Q: What does r2SCAN+rVV10//rev-vdW-DF2 give for W(110) with adsorbed NH₃ (remark: the same calculation in rev-vdW-DF2 missed its lab check on binding energies)?
A: The ΔG_ads (harmonic approximation, 200 °C, 10 Pa) is -0.20 eV, the ΔG_ads (harmonic approximation, 300 °C, 10 Pa) is 0.02 eV and the ΔG_ads (harmonic approximation, 400 °C, 10 Pa) is 0.24 eV.

Q: What does optB88-vdW//rev-vdW-DF2 give for CH₃CH₂CH₂CH₃ adsorbate on Al-terminated γ-TiAl (110) (remark: the same calculation in rev-vdW-DF2 missed its lab check on binding energies)?
A: The ΔG_ads (harmonic approximation, 200 °C, 10 Pa) is 0.69 eV, the ΔG_ads (harmonic approximation, 300 °C, 10 Pa) is 0.91 eV and the ΔG_ads (harmonic approximation, 400 °C, 10 Pa) is 1.13 eV.

Q: What does RPBE//rev-vdW-DF2 give for C₂H₄(ads) on the mixed Sc–Si termination of ScSi(010) (unit cell edges c < a < b) (remark: the same calculation in rev-vdW-DF2 missed its lab check on binding energies)?
A: The ΔG_ads (harmonic approximation, 200 °C, 10 Pa) is 0.78 eV, the ΔG_ads (harmonic approximation, 300 °C, 10 Pa) is 1.02 eV and the ΔG_ads (harmonic approximation, 400 °C, 10 Pa) is 1.25 eV.

Task: estimate the r2SCAN+rVV10//rev-vdW-DF2 result for SiH3OC(CH3)(CHC(CH3)(O)) adsorbed on Rh(111) (remark: the same calculation in rev-vdW-DF2 missed its lab check on binding energies; a lower, chelated state may have been missed; some starts fell apart, so it may be short-lived; the slab's lower magnetic state isn't used).
Answer: ΔG_ads (harmonic approximation, 200 °C, 10 Pa) -0.92 eV, ΔG_ads (harmonic approximation, 300 °C, 10 Pa) -0.62 eV and ΔG_ads (harmonic approximation, 400 °C, 10 Pa) -0.33 eV

Task: estimate the optB88-vdW//rev-vdW-DF2 result for cyclo[CH(SiH3)CHCHCHCH] adsorbed on Ni/Si-terminated NiSi(111) (remark: the same calculation in rev-vdW-DF2 missed its lab check on binding energies).
Answer: ΔG_ads (harmonic approximation, 200 °C, 10 Pa) -0.26 eV, ΔG_ads (harmonic approximation, 300 °C, 10 Pa) 0.04 eV and ΔG_ads (harmonic approximation, 400 °C, 10 Pa) 0.35 eV

Q: What does r2SCAN+rVV10//rev-vdW-DF2 give for Mo(110) with adsorbed MoO₂Cl₂ (remark: the same calculation in rev-vdW-DF2 missed its lab check on binding energies)?
A: The ΔG_ads (harmonic approximation, 200 °C, 10 Pa) is -4.16 eV, the ΔG_ads (harmonic approximation, 300 °C, 10 Pa) is -3.88 eV and the ΔG_ads (harmonic approximation, 400 °C, 10 Pa) is -3.60 eV.

Task: estimate the optB88-vdW//rev-vdW-DF2 result for Al(CH3)2Br adsorbed on Al/Sc-terminated Al3Sc(111) (remark: the same calculation in rev-vdW-DF2 missed its lab check on binding energies; some starts fell apart, so it may be short-lived).
Answer: ΔG_ads (harmonic approximation, 200 °C, 10 Pa) -0.17 eV, ΔG_ads (harmonic approximation, 300 °C, 10 Pa) 0.09 eV and ΔG_ads (harmonic approximation, 400 °C, 10 Pa) 0.36 eV

Task: estimate the r2SCAN+rVV10//rev-vdW-DF2 result for C₂H₂(ads) on Mo₃Si(110) with Si termination (remark: the same calculation in rev-vdW-DF2 missed its lab check on binding energies).
Answer: ΔG_ads (harmonic approximation, 200 °C, 10 Pa) -1.16 eV, ΔG_ads (harmonic approximation, 300 °C, 10 Pa) -0.90 eV and ΔG_ads (harmonic approximation, 400 °C, 10 Pa) -0.64 eV

Q: What does r2SCAN+rVV10//rev-vdW-DF2 give for HBr adsorbed on the Si-terminated (101̄1) surface of hexagonal MoSi₂ (remark: the same calculation in rev-vdW-DF2 missed its lab check on binding energies)?
A: The ΔG_ads (harmonic approximation, 200 °C, 10 Pa) is 0.71 eV, the ΔG_ads (harmonic approximation, 300 °C, 10 Pa) is 0.91 eV and the ΔG_ads (harmonic approximation, 400 °C, 10 Pa) is 1.11 eV.

Q: What does rev-vdW-DF2 give for O₂/RhSi(011) (MnP-type, Si-terminated, axes b < a < c) (remark: this method missed its lab check on binding energies)?
A: The ΔG_ads (harmonic approximation, 200 °C, 10 Pa) is -1.02 eV, the ΔG_ads (harmonic approximation, 300 °C, 10 Pa) is -0.78 eV and the ΔG_ads (harmonic approximation, 400 °C, 10 Pa) is -0.54 eV.

Q: What does rev-vdW-DF2 give for HCHO adsorbed on Ru/Si-terminated CsCl-type RuSi(110) (remark: this method missed its lab check on binding energies)?
A: The ΔG_ads (harmonic approximation, 200 °C, 10 Pa) is 0.34 eV, the ΔG_ads (harmonic approximation, 300 °C, 10 Pa) is 0.60 eV and the ΔG_ads (harmonic approximation, 400 °C, 10 Pa) is 0.85 eV.

Task: estimate the optB88-vdW//rev-vdW-DF2 result for BHI2 adsorbed on Cu(111) (remark: the same calculation in rev-vdW-DF2 missed its lab check on binding energies; some starts fell apart, so it may be short-lived).
Answer: ΔG_ads (harmonic approximation, 200 °C, 10 Pa) 0.57 eV, ΔG_ads (harmonic approximation, 300 °C, 10 Pa) 0.82 eV and ΔG_ads (harmonic approximation, 400 °C, 10 Pa) 1.06 eV